r2SCAN meta-GGA run on cubic antiperovskite MgNi3C (remark: the magnetic order is undecided) finished: maximum on-site magnetic moment = 0.16 Bohr magnetons, magnetization = 0.12 T, Fermi-level spin polarization magnitude = 65 %, lowest energy among non-FM spin configurations, referenced to FM = 1 meV per magnetic atom
r²SCAN+rVV10 run on Ca6MoH12 (space group No. 148) finished: maximum on-site magnetic moment = 0.03 Bohr magnetons, magnetization = 0.05 T, Fermi-level spin polarization magnitude = 69 %, lowest energy among non-FM spin configurations, referenced to FM = 73.5 meV per magnetic atom
r²SCAN+rVV10 run on Ba3InN (space group No. 221) finished: maximum on-site magnetic moment = 0.64 Bohr magnetons, magnetization = 0.00 T, Fermi-level spin polarization magnitude = 0.0 %, lowest energy among non-FM spin configurations, referenced to FM = -16 meV per magnetic atom
r²SCAN+rVV10 run on LaRh2As2 (space group No. 129) (remark: the magnetic order is undecided) finished: maximum on-site magnetic moment = 0.33 Bohr magnetons, magnetization = 0.00 T, Fermi-level spin polarization magnitude = 0.0 %, lowest energy among non-FM spin configurations, referenced to FM = -1 meV per magnetic atom
r2SCAN meta-GGA run on TaPtSn (space group No. 216) finished: maximum on-site magnetic moment = 0.53 Bohr magnetons, magnetization = 0.16 T, Fermi-level spin polarization magnitude = 73 %, lowest energy among non-FM spin configurations, referenced to FM = 35.9 meV per magnetic atom
r²SCAN+U run on CuCr2O7 (space group No. 5) (remark: the magnetic order is undecided) finished: maximum on-site magnetic moment = 0.66 Bohr magnetons, magnetization = 0.09 T, lowest energy among non-FM spin configurations, referenced to FM = 0.0 meV per magnetic atom
r²SCAN+U run on Sr2FeTiO6 (space group No. 225) finished: maximum on-site magnetic moment = 3.55 Bohr magnetons, magnetization = 0.00 T, Fermi-level spin polarization magnitude = 0.0 %, lowest energy among non-FM spin configurations, referenced to FM = -16 meV per magnetic atom
r2SCAN meta-GGA run on CaAcSi2 (space group Pmmn) (remark: the magnetic order is undecided) finished: maximum on-site magnetic moment = 0.15 Bohr magnetons, magnetization = 0.06 T, Fermi-level spin polarization magnitude = 13 %